the gas-phase reaction IrCp(CO)(py) → IrCp(CO) + pyridine (py: pyridine) was studied in r²SCAN-D4//PBE0-D3(BJ) (remark: not checked against measurements; a ground state's spin is unsure), where its bond strength as the dissociation enthalpy at T = 298 K equals 175.1 kJ/mol.